{"formula": "Pt4SSe7", "sg": "P3m1", "xc": "r2SCAN+D3(BJ)", "a-axis lattice constant [Å]": 3.705, "unit-cell parameter c [Å]": 20.92}
{"formula": "GaPOS3", "sg": "P1", "case": "Cl substituting for O, 25% Cl", "xc": "r2SCAN+D3(BJ)", "cell spin magnetic moment [μ_B]": 1, "largest single-site spin moment (m_max) [μ_B]": 0.255}
{"formula": "tetragonal Li8N2Te", "sg": "I41md", "case": "P_{Te} defect, 1 out of 4", "xc": "optPBE-vdW", "remark": "doubtful: the moment doesn't fit the electron count, so bands are partly filled on this k-mesh", "cell spin magnetic moment [μ_B]": 0.665, "largest single-site spin moment (m_max) [μ_B]": 0.069}
{"formula": "ZrTi3NbN5", "sg": "R3m", "case": "neutral Nb-on-Zr antisite, 40-atom cell", "xc": "PBEsol", "remark": "doubtful: the cell isn't fully relaxed", "near-Fermi-level density of states (DOS, window half-width ≈ 0.4 eV) [states/eV per atom]": 0.411}
{"formula": "tetragonal ClFRb", "sg": "I4/mmm", "case": "(110)-oriented surface, 8.4 Å slab", "xc": "SevenNet-l3i5 (machine-learned potential)", "surface energy per unit area [J m-2]": 0.13}
{"formula": "triclinic As2SSe3Sn6", "sg": "P-1", "xc": "r²SCAN", "near-Fermi-level density of states (DOS, window half-width ≈ 0.4 eV) [states/eV per atom]": 0.382}
{"formula": "monoclinic Ag6CsRbSTe3", "sg": "Cm", "xc": "HSE06", "mean bond length at the Te site for 3-fold coordination [Å]": 2.663, "mean bond length at the S site for 3-fold coordination [Å]": 2.413}
{"formula": "Sb2Sc2Se3Te3", "case": "two-dimensional crystal", "xc": "PBEsol", "remark": "doubtful", "EA [eV]": 4.11}